First-principles data

compound & case & functional & remark & result \\
\hline
interstitial O in a heterostructure of monoclinic HfO$_2$(010) between TiN(001) electrodes & N = 9.4×10¹³ cm⁻², 2.1 Å from the electrode's outermost plane at interface 1 & r2SCAN meta-GGA & one site in one model; the defect moves or rebonds away from this site; includes another atom's leaving its site; includes a wider rearrangement of the stack; not checked against measurements & formation energy at the metal gate Fermi level, chemical potential from O$_2$ molecules -6.12 eV \\
La substituting for Hf in a stack of monoclinic HfO$_2$(010) sandwiched between Mo(110) electrodes with 5.6 extra O atoms/nm² & in m-HfO$_2$, 5.3 Å from the outermost atomic plane of the electrode at interface 1, coordinated by 7 O, 9.4×10¹³ cm⁻² & HSE06 hybrid DFT & one site in one model; a hybrid's energy for a metal is a doubtful reference; not checked against measurements & defect formation energy at the Fermi energy of the electrode relative to double-hcp lanthanum and hcp hafnium 1.02 eV \\
interstitial N in a heterostructure of monoclinic ZrO$_2$(010) between TiN(001) electrodes & N = 9.2×10¹³ cm⁻², 2.0 Å from the electrode's outermost plane at interface 1 & r2SCAN meta-GGA & one site in one model; the defect moves or rebonds away from this site; not checked against measurements & formation energy at the metal gate Fermi level, chemical potential from N$_2$ molecules -2.69 eV \\
Cl on O's site in a stack of amorphous HfO2 between TaN(001) electrodes & 2.0 Å from the electrode's outer plane at interface 1, at a site bonded to 3 Hf + 1 Ta, 8.0×10¹³ per cm² & DFT (PBEsol) & one site in one model; not checked against measurements & defect formation energy at the electrode Fermi level, referenced to Cl$_2$ and O$_2$ molecules 3.97 eV \\